Compound; Space group; Method; Colour CIELAB (L*); Colour CIELAB (a*); Colour CIELAB (b*); Colour CIELAB (C*)
monoclinic In₂AuCa₈; C2/m; r2SCAN; 80; 0.00; 1; 1
orthorhombic Rh₅NbSc₂; Pbam; r2SCAN; 79; 0.00; 4; 4
orthorhombic Rh₂RuY₅; Pbam; r2SCAN; 78; 0.00; -1; 1
orthorhombic Ga₂Sr₃Ge₂; Immm; r2SCAN; 72; -1; -5; 5
YbIrSi; Pnma; r2SCAN; 72; 4; 2; 4
rhombohedral InSbSe₂; R3̄m; r²SCAN+rVV10; 86; 1; 6; 6
tetragonal Fe₃Mn₂; P4/mmm; r2SCAN; 83; -3; 3; 4
tetragonal Zn₂MgY₂; P4/mbm; r2SCAN; 79; 2; -6; 6
Cr3Rh2Ir3; Immm; r2SCAN; 83; 2; -2; 2
monoclinic AgY₆Te₃Se₂; C2/m; r²SCAN+rVV10; 64; 4; 15; 16
trigonal Ga₂Au₂MgLa; P3̄m1; r2SCAN; 74; 1; 0.00; 2
tetragonal Al₂ZnFe; P4/mmm; r2SCAN; 79; 2; -1; 2
orthorhombic Mn₂AsP; Pmma; r2SCAN; 77; 2; 12; 12
tetragonal SnMnO₄; I4̄m2; r²SCAN+U; 47; 10; -10; 14
L21 InZrCu₂; -; r2SCAN; 71; 9; 1; 9
tetragonal HoSe₂; P4/nmm; r2SCAN; 63; 16; 24; 29
monoclinic Au₂Cu₂Ni; C2/m; r2SCAN; 83; 0.00; 6; 6
tetragonal Ga₆CuBa; P4/mmm; r2SCAN; 80; 0.00; -3; 3
LaRhCu; P-6m2; r2SCAN; 80; -2; 3; 4
orthorhombic AuIrTi; Cmcm; r2SCAN; 80; -1; 1; 1
orthorhombic AuAg₂La₃; Cmmm; r2SCAN; 80; -8; 9; 12
MgZn2-type Os₂Dy; -; r2SCAN; 83; 2; 4; 4
tetragonal Ga₅CoY; P4/mmm; r2SCAN; 79; -1; -6; 6
ZrPS; P4/nmm; r2SCAN; 69; 2; 2; 3